| Compound | Symmetry | Case | Method | Result |
|---|---|---|---|---|
| WMoS4 | - | freestanding sheet, -1% biaxial strain in its plane | PET-OMAD-S (machine-learned potential) | E_strained − E_unstrained 3.009 meV per atom; mean in-plane 2D stress (positive = tensile) -1.715 N/m |
| MgZnSiO4 | Imma, no. 74 | - | MACE-MPA-0 (machine-learned potential) | cell volume per atom 10 Å³/atom |
| InGaScAlO6 | Cm, no. 8 | at 2.5 GPa | HSE | calculated min. direct gap 4.529 eV |
| La2MoFeSi2 | P-4m2, no. 115 | - | GGA-PBEsol | net spin moment 0.3 μ_B/atom |